DFT results

Crystal & Space group & System & Functional & Remark & Result \\
\hline
ordered CoGe0.25Si0.75 & P21 & - & GGA-PBE & - & density of states within about 0.4 eV of the Fermi level 0.399 states/eV per atom \\
WTiO4 & Pmn21 & [010], [001] shear strain component = +1.2% & GGA-PBE & doubtful: the average over energy may be far from the value at the Fermi level itself, and can even change the other way & density of states within about 0.4 eV of the Fermi level 0.422 states/eV per atom \\
TiMoN2 & P-6 & +4.5% biaxial strain in the (0001) plane & WC & - & density of states within about 0.4 eV of the Fermi level 0.208 states/eV per atom \\
Pb3Ge13 & P3m1 & - & r2SCAN+SOC & - & density of states within about 0.4 eV of the Fermi level 0.144 states/eV per atom \\
MoNbAl4 & P2 & at 10 GPa & r2SCAN+D3(BJ) & - & density of states within about 0.4 eV of the Fermi level 0.653 states/eV per atom \\
PtPd2Ni5Si8 & Pm & - & r2SCAN+rVV10 & - & density of states within about 0.4 eV of the Fermi level 0.257 states/eV per atom \\
HfVO4 & P21 & ferromagnetic (010) sheets with alternating magnetization & DFT-LDA & - & density of states within about 0.4 eV of the Fermi level 0.409 states/eV per atom; spin polarisation near the Fermi level 7.42 %; largest spin moment on one atom 0.922 μB \\
MnFe2Ni9 & Cmmm & under biaxial strain of +1.5% in the (100) plane & GGA-PBEsol & - & density of states within about 0.4 eV of the Fermi level 0.842 states/eV per atom; spin polarisation near the Fermi level -35.87 %; largest spin moment on one atom 3.273 μB; energy relative to the unstrained cell 6.195 meV/atom; mean in-plane stress, positive in tension 6.130 GPa \\
RuMo3Si8 & Cmmm & -2% uniaxial strain along [010] & r2SCAN meta-GGA & - & density of states within about 0.4 eV of the Fermi level 0.274 states/eV per atom \\
RbAgCuBr4 & P42/mmc & under biaxial strain of -2% in the (100) plane & r2SCAN+D3(BJ) & - & density of states within about 0.4 eV of the Fermi level 0.170 states/eV per atom \\
ordered Ba0.5Sr0.5Fe2Se3 & Amm2 & NSP calculation & GGA-PBE & - & density of states within about 0.4 eV of the Fermi level 0.810 states/eV per atom \\
1T'-MoTe2 & - & under biaxial strain of -2.4% in the (001) plane & r2SCAN+rVV10 & - & density of states within about 0.4 eV of the Fermi level 0.296 states/eV per atom \\
RuTiV2O8 & Imm2 & on the lattice of HfTiV2O8 & GGA-PBE & - & density of states within about 0.4 eV of the Fermi level 0.340 states/eV per atom \\
CdPb3Cu2O6 & P4mm & keeping the CdSn3Cu2O6 lattice & rev-vdW-DF2 & - & density of states within about 0.4 eV of the Fermi level 0.241 states/eV per atom; spin polarisation near the Fermi level -2.67 % \\
ordered Ba0.5Sr0.5Pt5 & P6/mmm & - & r2SCAN meta-GGA & - & density of states within about 0.4 eV of the Fermi level 0.667 states/eV per atom \\
Nb4Co7Ge6 & Im-3m & keeping the Zr4Co7Ge6 lattice & GGA-PBE & - & density of states within about 0.4 eV of the Fermi level 0.881 states/eV per atom; spin polarisation near the Fermi level 11.46 %; largest spin moment on one atom 0.639 μB \\
Nb5Si3 & I4/mcm & under biaxial strain of +1% in the (001) plane & SCAN & - & density of states within about 0.4 eV of the Fermi level 0.388 states/eV per atom \\
Ru2IrPdSi8 & R3m & at 6 GPa & GGA-PBE & - & density of states within about 0.4 eV of the Fermi level 0.358 states/eV per atom \\
WIrO4 & Pmmm & uniaxial strain ∥ [100]: +1%, transverse dimensions constant & vdW-DF-cx & - & density of states within about 0.4 eV of the Fermi level 0.483 states/eV per atom \\
Hf3Nb3Al6C10 & P3m1 & at 10 GPa & GGA-PBE & - & density of states within about 0.4 eV of the Fermi level 0.209 states/eV per atom \\
ordered Ta1.6Nb0.4C & C2/m & uniaxial strain ∥ [100]: +4.5%, transverse dimensions constant & GGA-PBEsol & - & density of states within about 0.4 eV of the Fermi level 0.345 states/eV per atom; energy relative to the unstrained cell 38.80 meV/atom; uniaxial stress, positive in tension 18.88 GPa \\
LuSbAs & C2 & -3% [010] uniaxial strain & RPBE & - & density of states within about 0.4 eV of the Fermi level 0.241 states/eV per atom \\
ZrV5CN5 & P3m1 & keeping the ZrNb5CN5 lattice & GGA-PBE & - & density of states within about 0.4 eV of the Fermi level 0.595 states/eV per atom \\
Ti6Ni16Ge7 & Fm-3m & - & AM05 & - & density of states within about 0.4 eV of the Fermi level 0.715 states/eV per atom \\
MnCd3 & P4/mmm & - & BLYP & - & density of states within about 0.4 eV of the Fermi level 0.521 states/eV per atom; largest spin moment on one atom 3.855 μB \\
Sn & Pm-3m & Pm-3m starting model & DFT-LDA & doubtful & density of states within about 0.4 eV of the Fermi level 0.604 states/eV per atom \\
LaRh3 & R-3m & +2% uniaxial strain along [11-20] & GGA-PBEsol & - & density of states within about 0.4 eV of the Fermi level 0.951 states/eV per atom; energy relative to the unstrained cell 1.703 meV/atom; uniaxial stress, positive in tension 2.387 GPa \\
Ta4NbMo3C4 & Pm & - & r2SCAN+rVV10 & - & density of states within about 0.4 eV of the Fermi level 0.385 states/eV per atom \\
PbSiCSn & P3m1 & - & DFT-LDA & - & density of states within about 0.4 eV of the Fermi level 0.339 states/eV per atom \\
Ga2NAs & Cm & - & r2SCAN+D4 & - & density of states within about 0.4 eV of the Fermi level 0.054 states/eV per atom \\
NbCo & Pm-3m & +1% uniaxial strain along [111] & AM05 & - & density of states within about 0.4 eV of the Fermi level 1.272 states/eV per atom; largest spin moment on one atom 1.020 μB \\
Mn5Sn3 & P63/mcm & - & GGA-PBEsol & - & density of states within about 0.4 eV of the Fermi level 0.688 states/eV per atom; spin polarisation near the Fermi level -39.09 %; largest spin moment on one atom 3.282 μB \\